KCdAs (P4/nmm) / r2SCAN meta-GGA / electronic permittivity by r2SCAN 8.47
MgBeSe2 (I-42d) / r²SCAN+rVV10 / volume 21.1 Å³ per atom